First-principles data

non-crystalline InGaZnO<sub>4</sub>, H atom (neighbours Ga at 1.59 Å (which has 3 O), Zn at 1.88 Å (4 O); nearest O at 2.59 and 2.79 Å) at an O vacancy holding one H (charge -1; as H on metal; the missing O was bonded to 1 In, 1 Ga and 1 Zn; nearest metals Ga at 1.8 Å, Zn at 2.1 Å, In at 2.6 Å, Zn at 2.7 Å and Zn at 3.3 Å)
functional: LAK on r2SCAN geometries
remark: such values missed their lab check, which had only other elements; a learned potential made the glass; it may ionize in a larger cell; metals trap two of the electrons, and in HSE06 such forms are almost never as stable as charge +1; includes a lasting rearrangement of the glass
C_Q (e²qQ/h) of ²H: 0.078 MHz
EFG tensor asymmetry: 0.25

hexagonal AlCuY (No. 189), r2SCAN-relaxed structure
functional: DFT-r2SCAN
areal ballistic conductance for transport normal to the (0001) plane: 0.530 ×10¹⁵ S/m²
areal ballistic conductance for transport normal to the (10-10) plane: 0.452 ×10¹⁵ S/m²
areal ballistic conductance for transport normal to the (11-20) plane: 0.453 ×10¹⁵ S/m²
areal ballistic conductance for transport normal to the (10-11) plane: 0.566 ×10¹⁵ S/m²

a-Si<sub>3</sub>N<sub>4</sub> slab terminated by NH<sub>2</sub> (4.3 nm⁻²) and NH (4.3 nm⁻²), reaction [C5H7O2]* + MoO2Cl2 → Cl* + [C5H7O2]MoO2Cl at a full inhibitor layer of acetylacetone (enol) (bound by Hacac + NH2* → C5H7O2* + NH3; 3.4 per nm²), 1.16 nm² periodic slab model
functional: r2SCAN+rVV10
remark: one patch of a glass that a learned potential made; the slab has a lower form
Bader net atomic charge of the reacting Si at the saddle point: 3.06 e
Bader net atomic charge of the reacting O at the saddle point: -1.22 e
Bader net atomic charge of the reacting Mo at the saddle point: 2.43 e
Bader net atomic charge of the reacting Cl at the saddle point: -0.62 e

4H-SiC (No. 186), Ti<sub>i</sub> defect, 4H polytype, charge +1, spin 3/2, about C3v symmetry, nucleus: Si with 4 C at 1.88 to 1.89 Å, 3.68 Å from the atom with the most spin, mean of 3 alike
functional: r2SCAN on HSE06 geometries
remark: the isotropic part lacks core polarization
²⁹Si isotropic hf coupling (A<sub>xx</sub> + A<sub>yy</sub> + A<sub>zz</sub>)/3: -4.45 MHz
²⁹Si anisotropic HFCC A<sub>aniso</sub> (A∥ = A<sub>iso</sub> + 2A_aniso): -0.41 MHz

a free-standing (-201) film of 6 cation layers cut from θ (C2/m) Al2O3, indexed on a 11.8 × 2.9 × 5.6 Å cell, bare
functional: r2SCAN+rVV10
remark: this method missed its lab check
percent change in the distance between cation planes 1 and 2 with respect to the bulk (counting inward from each surface and averaging the two): -9.0 %
percent change in the distance between cation planes 2 and 3 with respect to the bulk (counting inward from each surface and averaging the two): 0.8 %
percent change in the distance between cation planes 3 and 4 with respect to the bulk (counting inward from each surface and averaging the two): -2.1 %

Si(nPr)Cl3 adsorbed on Mo(110), with half a layer of O in threefold hollows (2×1), molecular adsorption, coverage 0.89 nm⁻²
functional: r2SCAN+rVV10
remark: not checked against measurements; at best metastable, as a reacted form is lower in r2SCAN+rVV10
E<sub>slab</sub>+ads − E<sub>slab</sub> − E<sub>ads</sub>,free: -0.84 eV

Ir self-diffusion along the Σ5 (001) twist grain boundary in fcc Ir
functional: RPBE
remark: the same calculation in r2SCAN missed its lab check; may depend on the cell's width
minimum activation energy over directions, referenced to bulk diffusion: -2.00 eV

(Zn, Ta) co-doped rutile TiO<sub>2</sub> with 1 Zn and 2 Ta on Ti sites in 8 formula units, lowest arrangement found, stress-free, space group Immm, the ideal rutile cell's axes a ≤ b
functional: DFT (LDA)
remark: not checked against measurements
lattice parameter a: 4.610 Å
unit-cell dimension b: 4.610 Å
c: 2.962 Å
V per formula unit: 31.46 Å^3
maximum lattice angle deviation from 90°: 0.4 deg

organosilicate glass (SiCOH) with two methyl groups to three Si (modelled as Si27C18O45H54), reaction Si-CH3 + H2 → Si-H + CH4 of one molecule with one Si-CH3 bond, at one 1.84 Å bond picked for a low transition state, with the attacked Si bonded to 3 O and 1 C, and the leaving C to 3 H and 1 Si at angles of 110°, 111° and 112° to the bond, before the molecule comes
functional: r2SCAN+rVV10
remark: the glass is a bond-switching model
Bader charge on Si at the site of attack: 3.15 e
Bader effective charge of the departing C atom: -0.80 e

methylated amorphous SiO2 (a model of SiOCH), with 2.8 Si-CH3 and 1.4 OH per nm², dichlorobis(cyclopentadienyl)hafnium adsorbed, 1.45 nm² cell
functional: transition-state theory on r2SCAN+rVV10
remark: not checked against measurements; one patch of a glass that a learned potential made; the slab may have a lower form
activation energy for molecular desorption from the Arrhenius equation at 250 °C: 0.79 eV
log10 of the desorption prefactor of the molecularly adsorbed species in s⁻¹ at 250 °C: 18.3
log10 of the rate constant for non-dissociative desorption in s⁻¹ at 150 °C: 8.9
log10 of the rate constant for non-dissociative desorption in s⁻¹ at 250 °C: 10.7
log10 of the rate constant for non-dissociative desorption in s⁻¹ at 350 °C: 11.9
log10 of the rate constant for non-dissociative desorption in s⁻¹ at 450 °C: 12.8

gaseous Al(dmap)Cl2, 10 Pa in 100 Pa of N2, dmap: 1-dimethylamino-2-propoxide
functional: unimolecular rate theory on ωB97M(2)//PBE0-D3(BJ)
remark: the same calculation in ωB97M-V missed its lab check on main-group rates
log10(k<sub>tot</sub>/s⁻¹) for one-step unimolecular decomposition at 100 °C: -23.2
log10(k<sub>tot</sub>/s⁻¹) for one-step unimolecular decomposition at 200 °C: -14.4
log10(k<sub>tot</sub>/s⁻¹) for one-step unimolecular decomposition at 300 °C: -9.5
log10(k<sub>tot</sub>/s⁻¹) for one-step unimolecular decomposition at 400 °C: -5.9
T<sub>dec</sub> (total one-step unimolecular decomposition rate = 0.01 s⁻¹): 540 °C

t-phase ZrO<sub>2</sub> (space group P42/nmc), epitaxially strained to the (101) plane of the polar phase at -2% biaxial strain, in its own lowest-energy orientation
functional: r2SCAN+rVV10
remark: this method missed its lab check
mean static dielectric constant at fixed strain: 38.2
static permittivity normal to the film at fixed strain, with its fourfold axis at about 45° to the film's normal: 38.2
lowest principal static dielectric constant at constant strain: 17.9
intermediate principal low-frequency dielectric constant at constant strain, ionic plus electronic: 43.6
highest principal static k value at fixed strain: 53.3